Computed values

When boron monoxide (BO) (Pnnm, No. 58) is calculated with DFT-r2SCAN, the formation energy is -1.94 eV/atom.
When Ga$_{3}$N$_{2}$O$_{2}$F$_{11}$(011) (P2$_{1}$/c, No. 14) is calculated with r2SCAN+rVV10, the ionization potential is 8.63 eV.
We ran DFT-r2SCAN on KNa$_{4}$LiAlAs$_{3}$ (P$\bar{1}$, No. 2) and found that its volume is 23.5 Å³/atom.
When LiNbO3-type lithium metatantalate(01$\bar{1}$5) is calculated with DFT-r2SCAN, the surface energy is 1.37 J/m2.